First-principles data

Within PBEsol, neutral Ga on the Y site in intermetallic Mg₃Y₃Cu₂Ga [P31m] (pure-element reservoirs, 27-atom supercell) is found to have a defect formation energy of 0.97 eV.
the barium yttrium copper germanide BaYCu₂Ge₂ [P3̄m1] was studied in HSE06, where its DOS within ~0.4 eV of EF equals 0.332 states/eV per atom.
The (112̄0) surface of strontium gold arsenide SrAuAs [P6₃/mmc] (film 6.7 angstroms in thickness) was studied in HISS, where its calculated band gap equals 0.45 eV.
Within HSE06+D3(BJ), a two-dimensional crystal of HfPt₂Se₃Te₃ [Cm] (1 monolayer) is found to have a calculated minimum direct band gap of 1.055 eV.
A two-dimensional crystal of lithium zinc chloride LiZnCl₃ [Cmc2₁] (2 layers thick) was studied in HSE03, where its calculated minimum direct band gap equals 5.873 eV.
an intermetallic Ni₂CuAl(110) slab [Pmmm] (film 10.3 angstroms in thickness) was studied in PBEsol, where its DOS within ~0.2 eV of EF equals 0.430 states/eV per atom.
Neutral interstitial Te in cesium lutetium telluride CsLuTe₂ [R3̄m] (28-atom supercell) was studied in DD-r2SCANH, where its calculated widest band gap in the vicinity of the Fermi level equals 2.742 eV and its calculated HOMO-LUMO gap equals 2.742 eV.
A two-dimensional crystal of titanium tin tantalum sulfide TiSn₂TaS₈ [P2/m] (3 layers thick) was studied in r2SCAN+D3(BJ), where its DOS within ~0.2 eV of EF equals 0.170 states/eV per atom.
Ti substituting for Hf in HfZr3STe7 [P3m1] (1 in 4) was studied in r2SCAN+D3(BJ), where its a-axis length equals 3.927 Å, its c equals 26.58 Å, its ⟨dNN⟩ (dopant site, 6-fold coordination) equals 2.805 Å and its change in cell volume per atom equals -0.714 %.
an intermetallic CoNi₂(0001) slab [P3̄m1] (film 12.0 angstroms in thickness) was studied in WC, where its calculated band gap equals 0.00 eV.
Within PBEsol, a (110) thin film of intermetallic Sc₂ZnGa (approximately 9 Å thick, with Al on the outermost Ga sites) is found to have a DOS within ~0.2 eV of EF of 0.984 states/eV per atom.
Sb substituting for Ag (site 1 of 2) in 4H-Ag [P63/mmc] (1 in 36) was studied in AM05, where its DOS within ~0.4 eV of EF equals 0.289 states/eV per atom.
Within PBEsol, a (100) thin film of Pd₈SbTe₂ (thickness: approx. 7 Å, indexing: ordered cell) is found to have a DOS within ~0.2 eV of EF of 0.401 states/eV per atom.
The (111) surface of Li₂PtH₆ (lithium hexahydridoplatinate(IV)) [Fm3̄m] (film 15.3 angstroms in thickness) was studied in HISS, where its calculated minimum direct band gap equals 4.908 eV.
Sb4SeTe5 [P2/m] was studied in LDA, where its R(589 nm) equals 72.14 %, its n(589 nm) equals 4.335, its 589 nm extinction coefficient equals 5.813, its n(193 nm) equals 1.511 and its 193 nm extinction coefficient equals 1.260.
Within GFN1-xTB (tight binding), Zr3TiSe12 [Cm] (remark: doubtful: it includes the strain energy of another functional's geometry) is found to have an excess enthalpy over a mechanical mixture of P21/m ZrSe₃ and P21/m TiSe₃ of 3.544 meV per atom.